First-principles data

compound	method	shortest distance across [Å]	interface dipole [eV]
Pt2Si(100) (I4/mmm)/CaTe(100) (Fm-3m) stack	r²SCAN+rVV10	2.78	1.87